Compound, Space group, Case, Functional, Remark, Result
RuSrTeO6, P312, -0.75% equibiaxial strain in (0001), SCAN, -, magnetization M 0.22 μB per atom
Sn6SSe2Te3, C2/m, -, r²SCAN, -, D_calc 6.094 g cm⁻³; avg. NN distance rNN 3.028 Å; cell parameter a 22.61 Å; b 4.362 Å; c 7.520 Å; angle between the a and c axes of the conventional cell 109.2 degrees
SnAgCa4N2, Amm2, +2.4% strain applied along the [001] axis, GGA-PBEsol, -, "electronic density of states near the Fermi level (within about 0.2 eV) 0.301 states/eV per atom; strain energy 2.199 meV/atom; σ (uniaxial, tension positive) 1.437 GPa"
LaCmBr3Cl3, P-6, -3% strain applied along the [11-20] axis, r2SCAN50, -, largest single-site spin moment (m_max) 6.654 μB
SrMnSb2, P4/nmm, -, SCAN+rVV10, -, magnetization M 0.00 μB per atom
ScSb, P213, -, LDA (VWN), doubtful: the gap is so narrow that the bands may be crossed or inverted, theoretical Eg 0.04 eV
BiIrTe, Pmn21, -, optB88-vdW, -, V/N 25.9 Å³ per atom
Ti7Te, Fm-3m, 12 GPa, GGA-PBEsol, -, V/N 15.4 Å³ per atom
PdBa2S, Fd-3m, -, r²SCAN, -, theoretical Eg 1.24 eV
AgPt4U, F-43m, -, GGA-PBEsol, "doubtful: the cells may be in different spin or electronic states, so their differences needn't come from the stated change", formation energy -0.48 eV/atom
Mg2LuYP2O2, P2/m, -, HSE, -, lowest photon energy hν with α ≥ 10 μm⁻¹ 4.160 eV; R at 589 nm 20.04 %; index of refraction n for 589 nm light 2.621; k at 589 nm 0.000; index of refraction n for 193 nm light 2.001; k at 193 nm 2.735
Pb2Au2LaCa, P-3m1, -, HISS, -, theoretical Eg 0.00 eV
InGd3O, Pm-3m, -, r²SCAN, -, V/N 22.8 Å³ per atom
Pb4SSeTe2, Cmmm, -, HSE, -, cell parameter a 8.926 Å; b 12.64 Å; c 4.468 Å; D_calc 7.875 g cm⁻³; avg. NN distance rNN 3.120 Å
Ni2FeB, Pnma, +1% equibiaxial strain in (001), DFT-LDA, -, electronic density of states near the Fermi level (within about 0.4 eV) 0.811 states/eV per atom; DOS spin polarization near EF -47.94 %; largest single-site spin moment (m_max) 2.238 μB
BiPTe2S4, P1, -, DFT-LDA, doubtful, mh* (harmonic average over directions) 0.857 m₀
Al3AgTi2, P63/mmc, -, optB86b-vdW+SOC, -, magnetization M 0.15 μB per atom
Mg2AgO6Br, R3, -, r²SCAN, doubtful: the cell's symmetry or starting geometry may have kept it from a lower structure, avg. NN distance rNN 2.002 Å; avg. NN distance at the Br site (6 neighbors) 2.013 Å
Cd4Bi2O, I4/mmm, on the lattice of Ca4Bi2O, vdW-DF, -, electronic density of states near the Fermi level (within about 0.2 eV) 0.440 states/eV per atom
Mn4AuC2As, P-6m2, -, vdW-DF-cx, doubtful, electronic density of states near the Fermi level (within about 0.2 eV) 0.479 states/eV per atom
In3Cu12Fe, P4/mmm, -, MACE-MPA-0 (machine-learned potential), -, lowest zone-center optical phonon frequency (negative if imaginary) 54.83 cm^-1
ZnAg2AsSeS3, Cm, "ordering with Cm symmetry, 50% of pairs unlike", HSE, "doubtful: the cells may differ in a second way, such as a distortion that only some of them made, so their differences needn't come from the stated change", theoretical Eg 0.49 eV
RbBrF2, R-3m, -, r²SCAN, -, V/N 26.9 Å³ per atom
Mo3TiSe2Te6, P3m1, -, N12, -, electronic density of states near the Fermi level (within about 0.4 eV) 0.345 states/eV per atom
HgNaSe, C2/m, +1% strain applied along the [001] axis, HSE, -, theoretical Eg 1.96 eV
InZnBa, P63/mmc, -, r²SCAN, -, D_calc 5.679 g cm⁻³; avg. NN distance rNN 3.112 Å; cell parameter a 5.000 Å; c 17.16 Å; shortest interatomic distance involving In 2.890 Å
β-acetonitrile (C2H3N), Cmc21, -, HSE06+D3, -, theoretical Eg (direct) 8.417 eV; mh* (harmonic average over directions) 2.047 m₀
Al2CoAu2MnTi2, P-4m2, -, PET-OMat-S (machine-learned potential), -, lowest zone-center optical phonon frequency (negative if imaginary) 69.59 cm^-1
C14H18Ag2Cl4N2, C2/m, -, HSE06+D3, -, average distance from the Ag site to its first coordination shell 2.243 Å
CaZnPH, R-3m, -, MACE-MPA-0+D3(BJ) (machine-learned potential), -, lowest zone-center optical phonon frequency (negative if imaginary) 101.5 cm^-1
C4H11NO2Te, Pmn21, 3 GPa, r2SCAN+D3(BJ), -, V/N 7.7 Å³ per atom
Be5Hg3S7Se, P3m1, +0.8% equibiaxial strain in (10-10), HSE, -, V/N 18.7 Å³ per atom